DFT results

rev-vdW-DF2 run on (CH3)3CNH2 adsorbed on Mo(110) precovered with 2.7 CH2CHCH2 per nm², 1.12 nm² cell finished: shortest N-Mo distance (adsorbate N, surface Mo) = 2.37 Å, length of the longest C-C bond within the adsorbed species = 1.54 Å, r(C–N) within the adsorbate = 1.51 Å